First-principles data

## amorphous InGaZnO4 with 6.9 OH per nm², Ga atom (bonded to 3 C, and to O of the surface) of intact adsorbed GaEt3, coverage 0.86 per nm²
r2SCAN on r2SCAN+rVV10 geometries results
remark: one small patch, and a learned potential made the glass; the surface is metastable, as it has a lower form
net Bader charge of the gallium atom in the ground state: 1.32 e
net Bader charge of the core-ionized gallium atom, core-hole charge included: 1.58 e
gain in QTAIM electron population of the adsorbate due to the core hole (exaggerates the charge transfer): 0.13

## Ga single atom + V_S(top) in free-standing GaS monolayer, adsorption geometry, approach from the underside
r2SCAN+rVV10 results
electrons lost by Ga according to Bader charge analysis: 0.68 e
Hirshfeld spin moment of Ga: 0.00 Bohr magnetons
total spin magnetic moment: 1 Bohr magnetons
closest Ga–S distance: 2.72 Å

## ZB gallium arsenide, Va(As)-H(i) pair, net charge +2 e
DFT-r2SCAN results
Ga Bader charge (one atom, 2.0 Å from the defect center): 0.74 e
mean Bader charge on 2 Ga atoms at 3.0 Å from the defect centre: 0.63 e
Ga Bader charge (one atom, 3.1 Å from the defect center): 0.64 e
mean Bader charge on 3 As atoms at 3.7 Å from the defect centre: -0.66 e
mean Bader charge on 5 As atoms at 4.1 Å from the defect centre: -0.65 e
mean Bader charge on 3 As atoms at 4.3 Å from the defect centre: -0.65 e

## beta-Ga2O3 (space group C2/m), C on O's site next to C on O's site, charge -2, on the O site with 3 Ga at 1.84 to 1.94 Å, atom: Ga with 1 C at 1.96 Å and 5 O at 1.99 to 2.28 Å, 2.0 Å from the defect
DFT-r2SCAN results
net Bader charge on Ga in the ground state: 1.74 e
shift in the QTAIM atomic charge of Ga from its value in the defect-free crystal: -0.26 e

## an extra Ga atom in borosilicate glass with four B to 15 Si, charge +2, mean over cells' lowest sites
DFT-r2SCAN results
remark: the glass is a bond-switching model
electrons lost by Ga according to Bader charge analysis: 1.45 e
total spin magnetic moment: 1 Bohr magnetons

## interstitial Ga atom in amorphous hydrogenated silicon carbonitride, a-SiCN:H, containing 39 at.% H, charge state 0, averaged over cells
DFT-r2SCAN results
remark: the glass is a bond-switching model
QTAIM charge of Ga at the start of migration: 0.84 e
net spin moment at the start of migration: 1 Bohr magnetons
first-neighbor distance of Ga at the starting point of the migration path: 1.70 Å
E_strain(IS) of the amorphous host, migration: 4.12 eV

## hexagonal gallium nitride, P(N)-F(i) pair, charge -1, atom: Ga with 3 N at 1.94 Å and 1 P at 2.15 Å, 2.2 Å from the defect
DFT-r2SCAN results
net Bader charge on Ga in the ground state: 1.40 e
shift in the QTAIM atomic charge of Ga from its value in the defect-free crystal: -0.21 e

## indium arsenide (space group F-43m), Ga_In at the (111) CTB, rotational twin, charge state 0
DFT-r2SCAN results
Q_Bader(Ga), site nearest the fault plane: 0.78 e
nearest-neighbor distance of Ga on the site nearest the fault plane: 2.499 Å
Bader charge of Ga far from the fault: 0.77 e
Ga nearest-neighbour distance far from the fault plane: 2.497 Å
defect relaxation volume away from the fault, in the bulk-like region: -12.5 Å³

## interstitial Ga atom in amorphous hydrogenated silicon carbonitride, a-SiCN:H, containing 21 at.% H, defect charge +2, energetically preferred site of each cell, arithmetic mean over cells
DFT-r2SCAN results
remark: the glass is a bond-switching model; the guest binds to a flaw of the glass in some cells
electrons lost by Ga according to Bader charge analysis: 1.40 e
total spin magnetic moment: 1 Bohr magnetons

## α-cristobalite SiO2(101) slab with single (Q3) silanols at a coverage of 4.9 nm⁻², Ga atom (bonded to 3 C, and to O of the surface) of intact adsorbed GaMe3, coverage = 0.61/nm2
r2SCAN on r2SCAN+rVV10 geometries results
net Bader charge of the gallium atom in the ground state: 1.32 e
net Bader charge of the core-ionized gallium atom, core-hole charge included: 1.60 e
gain in QTAIM electron population of the adsorbate due to the core hole (exaggerates the charge transfer): 0.10

## pristine GaP(110), surface Ga atom (bonded to 3 P; 0.6 Å below the surface's top heavy atom; one of 6 alike)
r2SCAN on r2SCAN+rVV10 geometries results
net Bader charge of the gallium atom in the ground state: 0.80 e
net Bader charge of the core-ionized gallium atom, core-hole charge included: 0.76 e

## an extra Ga atom in porous organosilicate glass (SiCOH) with two methyl groups to three Si, charge +1, mean over cells' lowest sites
DFT-r2SCAN results
remark: the glass is a bond-switching model
electrons lost by Ga according to Bader charge analysis: 0.83 e
total spin magnetic moment: 0 Bohr magnetons

## Ga substituting for Ta in amorphous Ta36Si14N50, arithmetic mean over sites
DFT-r2SCAN results
remark: a learned potential made the glass
electrons lost by Ga according to Bader charge analysis: 0.82 e
Ga Bader volume: 11.9 Å³
magnetic moment per Ga atom: 0.0 Bohr magnetons
shortest Ga–X distance (X = any atom): 2.04 Å

## Ga_i in amorphous Al2O3, defect charge 0, energetically preferred site of each cell, arithmetic mean over cells
DFT-r2SCAN results
remark: a learned potential made the glass; charge or spin leaves the guest in some cells
electrons lost by Ga according to Bader charge analysis: 0.29 e
total spin magnetic moment: 1 Bohr magnetons

## CuAu-I ordered InGaAs2 (space group P-4m2), As on In's site, In and Ga in alternate (001) planes (the real alloy is mostly random), charge +2, atom: Ga with 4 As at 2.45 to 2.57 Å, 4.2 Å from the defect
DFT-r2SCAN results
net Bader charge on Ga in the ground state: 0.67 e
shift in the QTAIM atomic charge of Ga from its value in the defect-free crystal: -0.01 e

## alpha-aluminum oxide, C(O)-Ga(Al) pair, charge -2, atom: Ga with 1 C at 1.86 Å and 5 O at 1.90 to 2.26 Å, part of the defect
DFT-r2SCAN results
net Bader charge on Ga in the ground state: 1.70 e

## silicon carbide (space group P6_3mc), gallium substituting for silicon at a (0001) quadruple Shockley-type stacking fault, (4,4) in Zhdanov notation,, 4H stacking, Zhdanov indices ordered towards the Si face, total charge -1 e
r2SCAN (VASP) results
Q_Bader(Ga), site nearest the fault plane: 1.3 e
closest gallium–carbon contact at the position nearest the plane of the fault: 1.995 Å
off-center displacement of Ga at the site closest to the fault plane: 0.00 Å
Bader charge of Ga far from the fault: 1.3 e
shortest nearest-neighbour distance d(Ga–C) at a site remote from the fault: 1.995 Å
Ga off-site displacement (far from the fault plane): 0.00 Å

## Ga single atom + V_Se(top) in free-standing GaSe monolayer, adsorption geometry, approach from the underside
r2SCAN+rVV10 results
electrons lost by Ga according to Bader charge analysis: 0.60 e
Hirshfeld spin moment of Ga: 0.01 Bohr magnetons
total spin magnetic moment: 1 Bohr magnetons
closest Ga–Se distance: 2.82 Å

## aluminum (space group Fm-3m), decohesion at a (111) layer of gallium atoms substituting for aluminum, Ga in the uncleaved crystal, Ga areal density 3.63 nm⁻², i.e. 1 per 4 primitive 2D cells, uncharged cell, interlayer spacing 2.30 Å at the cut
DFT-r2SCAN results
QTAIM atomic charge q(Ga): -0.89 e
nearest Ga–Al separation: 2.82 Å
elongation along the sheet normal: 0.02 Å